Calculated properties

bare NiSi(010), in the setting Pnma, whose b is the shortest axis, S atom (bonded to 2 O, and to Ni of the surface) of intact adsorbed SO2, coverage 0.89 per nm² by r2SCAN ΔSCF on r2SCAN+rVV10 geometries (remark: its lab check passed, but had no case like this; the thin slab distorts; the surface is metastable, as it has a lower form) → S 2p3/2 BE (vs. E_F, one-point calibration to experiment) 164.78 eV